First-principles data

| Compound | Symmetry | Case | observed | Theory | Remark | Surface energy σ [J/m2] |
|---|---|---|---|---|---|---|
| Ti3WIr2 (101) | P4/mmm, no. 123 | 8.8 Å thin film | - | GGA-PBEsol | - | 3.06 |
| CaLa2Zn (001) | Immm, no. 71 | 6.1 Å thin film | - | HSEsol+SOC | doubtful: it includes the strain energy of another functional's geometry | 1.05 |
| anatase-type ZrO2 (110) | I4_1/amd, no. 141 | 7.1 Å thin film | ZrO2 (monoclinic, P21/c): mean surface energy 2.9 J/m² (surface enthalpy, hydrated surface, averaged over facets, calorimetry on nanoparticles) | LDA | doubtful: it includes the strain energy of another functional's geometry | 1.87 |
| Ta3Nb2W5 | P2/m | (110) surface, 9.5 Å film | - | vdW-DF-C09 | doubtful: it includes the strain energy of another functional's geometry | 3.83 |